DFT results

* orthorhombic InAlBP$_{3}$(110) slab (space group Pmn2$_{1}$), t$_{film}$ = 10.5 Å: HSE06 hybrid DFT VBM depth below vacuum 5.24 eV
* tetragonal CsNaHgTe$_{2}$ (space group I$\bar{4}$m2), neutral $\mathrm{Te_{Hg}}$ defect, 45-atom supercell, elemental reference states: HSE06 hybrid DFT (remark: doubtful: it includes the strain energy of another functional's geometry) E$_{form}$ 1.23 eV
* trigonal MnMo$_{5}$Ru$_{2}$C$_{4}$N$_{4}$ (space group P3m1), dopants on nearby sites: r2SCAN meta-GGA (remark: doubtful: the cells may differ in a second way, such as a distortion that only some of them made, so their differences needn't come from the stated change) pair interaction energy (negative = attractive) -0.536 eV
* alpha′-Ag3In (space group Pm-3m): optB88-vdW near-Fermi-level density of states (DOS, window half-width ≈ 0.4 eV) 0.295 states/eV per atom
* rhombohedral potassium hexafluorophosphate(11$\bar{2}$0) slab (space group R$\bar{3}$), t$_{film}$ = 3.7 Å: r2SCAN meta-GGA γ$_{surf}$ 0.13 J m⁻²
* WMoSe2Te2 (space group C2/m): SevenNet-l3i5+D3(BJ) (machine-learned potential) lowest q = 0 optical phonon frequency ν$_{opt}$ (minus sign if imaginary) 13.62 1/cm
* orthorhombic CuSbTe(100) slab (space group Pnma), t$_{film}$ = 12.8 Å: MACE-MPA-0 (machine-learned potential) γ$_{surf}$ 0.24 J m⁻²
* IrPtNi2Al4 (space group I4mm): DFT (PBEsol) lowest q = 0 optical phonon frequency ν$_{opt}$ (minus sign if imaginary) 92.76 1/cm
* Mg3Y3Au2Cu (space group P31m), neutral Mg-on-Y antisite, 27-atom cell, from the pure elements: HSE06 hybrid DFT (remark: doubtful: it includes the strain energy of another functional's geometry) E$_{form}$ 0.82 eV
* Ca₂SnO₄ (space group Pbam), Re on the Sn site, 1 in 4: r2SCAN+D3(BJ) substitution energy E$_{sub}$ 1.56 eV
* rhombohedral CsICl$_{6}$ (space group R$\bar{3}$m): DFT-LDA calculated direct band gap 1.732 eV
* rhombohedral AlP$_{3}$ (space group R$\bar{3}$m): PET-OMAD-S (machine-learned potential) cell volume per atom 16.4 Å³/atom
* tetragonal Sc$_{2}$CoAl$_{4}$Ge$_{2}$ (space group I4/mmm): DFT-LDA near-Fermi-level density of states (DOS, window half-width ≈ 0.4 eV) 0.313 states/eV per atom
* stannite CZTSe, $\mathrm{Zr_{Cu}}$ defect, 1/10 substitution: GAM (remark: doubtful: the moment doesn't fit the electron count, so bands are partly filled on this k-mesh) net magnetic moment of the simulation cell (spin only) 0.553 Bohr magnetons, maximum site-projected spin moment 0.218 Bohr magnetons
* monoclinic Pd$_{4}$AuIn(010) slab (space group C2/m), t$_{film}$ = 3.9 Å: MVS near-Fermi-level density of states (DOS, window half-width ≈ 0.2 eV) 0.662 states/eV per atom
* tetragonal Pd$_{2}$Cu (space group I4/mmm): r2SCAN meta-GGA E$_{f}$ -0.09 eV atom⁻¹
* tetragonal FePt$_{4}$Pd$_{4}$ (space group I4/mmm): HSE06 hybrid DFT (remark: doubtful: it includes the strain energy of another functional's geometry) E$_{f}$ -0.26 eV atom⁻¹
* tetragonal PtCu$_{2}$Al (space group I$\bar{4}$m2), neutral $\mathrm{Va_{Pt}}$ defect, 32-atom supercell, elemental reference states: HSE06 hybrid DFT (remark: doubtful: it includes the strain energy of another functional's geometry) E$_{form}$ 2.46 eV
* orthorhombic Ta$_{4}$Pd(010) slab (space group Fmmm), t$_{film}$ = 6.7 Å: HSE06 hybrid DFT work function 4.76 eV
* cubic CaYRhPd (space group F$\bar{4}$3m), neutral $\mathrm{Va_{Pd}}$ defect, calculated in a cell of 32 atoms: DFT-LDA near-Fermi-level density of states (DOS, window half-width ≈ 0.4 eV) 0.470 states/eV per atom
* trigonal TiPtSe$_{3}$Te (space group P3m1): optB88-vdW near-Fermi-level density of states (DOS, window half-width ≈ 0.4 eV) 0.505 states/eV per atom
* cubic Ir$_{7}$Ga (space group Fm$\bar{3}$m), neutral $\mathrm{C_{i}}$ defect, 32-atom supercell, Ga-rich conditions: r2SCAN+rVV10 (remark: doubtful: it includes the strain energy of another functional's geometry) E$_{form}$ 2.68 eV
* orthorhombic TaRuSi (space group Pnma), neutral $\mathrm{Va_{Si}}$ defect, calculated in a cell of 24 atoms: DFT (PBEsol) near-Fermi-level density of states (DOS, window half-width ≈ 0.4 eV) 0.660 states/eV per atom
* HgInCl (space group I4/mmm), Zn substituting for Hg, 25% Zn: rVV10 (remark: doubtful: the k-mesh, or the interpolation on it, may be too coarse) near-Fermi-level density of states (DOS, window half-width ≈ 0.4 eV) 0.084 states/eV per atom